{"compound": "amorphous SiO₂ surface with an OH density of 4.1 nm⁻²", "system": "reaction O-H* + HfCp(NMe2)3 → O-Hf(C5H5)(NMe2)2* + HNMe2 (HfCp(NMe2)3 = (cyclopentadienyl)tris(dimethylamido)hafnium) at a full inhibitor layer of butyl(dimethylamino)dimethylsilane (bound by SiMe2(nBu)(NMe2) + H* → SiC6H15* + C2H7N; 2.1 per nm²), supercell area of 1.45 nm²", "method": "ωB97M-V//r²SCAN+rVV10", "remark": "not checked against measurements; an unconfirmed saddle; one patch of a glass that a learned potential made; the slab has a lower form", "ETS relative to the separated reactants [eV]": 0.05, "energy barrier with respect to the adsorbed state [eV]": 0.97, "increase in TS energy caused by the inhibitor, relative to the uninhibited surface, each at its best site [eV]": 1.76}